SnGeSiN4 (space group Pm), -1% biaxial strain in the (001) plane by PET-OMAD-S (machine-learned potential) -> E(ε) − E(0) 2.347 meV per atom, mean in-plane stress σ∥ (positive = tensile) -2.888 GPa
ordered Ga0.75Al0.25N (space group Cm), -2% biaxial strain in the (010) plane by SevenNet-l3i5 (machine-learned potential) -> E(ε) − E(0) 9.969 meV per atom, mean in-plane stress σ∥ (positive = tensile) -7.008 GPa
ordered Sn0.3Ge0.4Si0.3 (space group Cm), +1% biaxial strain in the (11-20) plane by GFN1-xTB (tight binding) -> E(ε) − E(0) 1.742 meV per atom, mean in-plane stress σ∥ (positive = tensile) 1.125 GPa
cubic KNbO3, -1% biaxial strain in the (001) plane by LAK -> E(ε) − E(0) 4.292 meV per atom, mean in-plane stress σ∥ (positive = tensile) -4.831 GPa
rutile SnO2 (space group P42/mnm), -1.5% biaxial strain in the (001) plane by PW91 -> E(ε) − E(0) 4.362 meV per atom, mean in-plane stress σ∥ (positive = tensile) -3.747 GPa
monoclinic WO3 (space group P21/c), -1.2% biaxial strain in the (100) plane by MACE-MPA-0 (machine-learned potential) -> E(ε) − E(0) 1.486 meV per atom, mean in-plane stress σ∥ (positive = tensile) -1.391 GPa
ordered In0.5Ga0.5P0.5Sb0.5 (space group Pmm2), -2.4% biaxial strain in the (001) plane, other dimensions held by PET-OMAD-S+D3(BJ) (machine-learned potential) -> E(ε) − E(0) 13.00 meV per atom, mean in-plane stress σ∥ (positive = tensile) -3.533 GPa
intermetallic In5GaBi6 (space group P-4m2), -0.75% biaxial strain in the (100) plane by PET-OMAD-S (machine-learned potential) -> E(ε) − E(0) 0.396 meV per atom, mean in-plane stress σ∥ (positive = tensile) -0.270 GPa
PbSn4Se5 (space group I4/mmm), +2.4% biaxial strain in the (001) plane by DFT-PBE (remark: doubtful) -> E(ε) − E(0) 12.08 meV per atom
ScTaO4 (space group Cmc21), +1.2% uniaxial strain along [100] by DFT (r2SCAN) -> E(ε) − E(0) 1.124 meV per atom, uniaxial stress (+ tensile, − compressive) 2.503 GPa
ordered AgIn0.5Ga0.5Te2 (space group Fmm2), +3.6% uniaxial strain along [010] by r²SCAN+D4 -> E(ε) − E(0) 5.663 meV per atom, uniaxial stress (+ tensile, − compressive) 1.560 GPa
ordered Sn0.25Ge0.5625Si0.1875 (space group Cm), -3% biaxial strain in the (100) plane by GFN1-xTB (tight binding) -> E(ε) − E(0) 19.08 meV per atom, mean in-plane stress σ∥ (positive = tensile) -4.091 GPa